Computed values

## bare Mo(110) versus amorphous Si3N4 with 4.3 NH2 and 4.3 NH per nm², initial uptake of MoO2Br2 after the inhibitor (dimethylamino)trimethylsilane (100 Pa; a layer with a one-molecule gap in each cell wherever it stays), P_prec = 10 Pa
transition-state theory on rev-vdW-DF2//r2SCAN+rVV10 (no better than guessing on published processes) results
remark: this method missed its lab check on sticking probabilities; first steps on ideal surfaces, not a film's selectivity; one patch of a glass that a learned potential made; the slab has a lower form; this approach missed its lab check on selectivity; uptake on Mo(110) may be too high
log10 of the relative uptake rate on Mo(110) versus Si3N4 at 250 °C: 0.0
log10 of the relative uptake rate on Mo(110) versus Si3N4 at 400 °C: 0.1
log10 of the relative uptake rate on Mo(110) versus Si3N4 at 550 °C: 0.3